First-principles data

SnAg(100) [I4/m], film 15.9 angstroms in thickness by PET-OMat-S (machine-learned potential) -> γ$_{surf}$ 0.46 J m⁻²
Ge$_{2}$N$_{2}$O [Cm], silver incorporated on the germanium sublattice (Ag$_{\mathrm{Ge}}$), 1 out of 12 by HSE06 hybrid DFT -> a-axis lattice constant 5.790 Å, b 9.443 Å, c-axis lattice parameter 5.142 Å, average distance from the impurity site to the 4 nearest atoms 2.072 Å, change in average atomic volume 1.036 %
In$_{2}$Cu$_{2}$NiPdZr$_{2}$ [P-4m2], silver incorporated on the nickel sublattice (Ag$_{\mathrm{Ni}}$), 1 out of 4 by HISS -> DOS near E$_{F}$ (about ±0.4 eV) 0.247 states/eV per atom
Zn$_{4}$Au$_{3}$Rh$_{2}$ [P-3m1] by DFT (PBEsol) -> lowest zone-center optical phonon frequency (negative if imaginary) 55.98 1/cm
Ni$_{3}$PtCo$_{3}$(10-10) [P6$_{3}$/m], film 11.5 angstroms in thickness by r2SCAN+rVV10 -> work function φ 4.59 eV
SrCuBi [P4/nmm], La substituting for Sr, 1 in 8 by PET-MAD-S 1.6 (machine-learned potential) -> energy of substitution -0.36 eV
Mn$_{3}$Zr$_{3}$Ge$_{2}$Si [P-62m] by r2SCAN meta-GGA (remark: doubtful) -> B$_{0}$ 123 GPa
V$_{2}$NAs [P6$_{3}$/mmc], niobium incorporated on the vanadium sublattice (Nb$_{\mathrm{V}}$), 1 out of 16 by r2SCAN meta-GGA -> energy of substitution 0.20 eV